{"formula": "magnesium cadmium zinc oxide (MgCd₂Zn₃O₆)", "sg": "No. 8", "case": "under 10 GPa", "xc": "HSE06@PBE", "computed band gap [eV]": 2.21}
{"formula": "lead chloride", "sg": "No. 156", "lab value": "PbCl2 (orthorhombic, Pnma): Poisson's ratio 0.342 (single crystal, 298 K, isotropic Hill average from single-crystal elastic constants, Brillouin scattering)", "xc": "rVV10", "elastic constant C33 [GPa]": 17.86, "elastic constant C44 [GPa]": 11.21, "Poisson's ratio (Hill average)": 0.336}
{"formula": "BiSb₃S₃Te₃", "sg": "No. 160", "case": "[100] axis strained uniaxially by -3%", "xc": "PBE+D3(BJ)", "mean transverse strain [%]": 1.060}
{"formula": "lithium niobium oxide (LiNb₂O₅)", "sg": "No. 59", "xc": "r2SCAN+rVV10", "remark": "doubtful: it includes the strain energy of another functional's geometry", "formation energy [eV/atom]": -2.71}
{"formula": "zinc cadmium selenide (Zn₂CdSe₃)", "sg": "No. 36", "case": "same cell size and shape as Zn₂CdS₃", "xc": "DFT (LDA)", "hole mass (harmonic mean over directions) [m_e]": 0.259}
{"formula": "Ga₂CO", "sg": "No. 187", "xc": "DFT (LDA)", "density [g/cm³]": 6.190, "mean distance to the nearest neighbour [Å]": 1.994, "lattice constant a [Å]": 3.454, "lattice constant c [Å]": 4.348, "mean distance from the Ga site to its 5 nearest neighbours [Å]": 2.066}
{"formula": "CsCrP2Se7", "sg": "C2", "xc": "revPBE", "magnetic moment [μB/atom]": 0.27}
{"formula": "SnGe₃S₂Se₂", "sg": "No. 6", "xc": "rev-vdW-DF2", "shortest distance from Sn to its first shell of neighbours [Å]": 2.664, "longest distance from Sn to its first shell of neighbours [Å]": 2.760}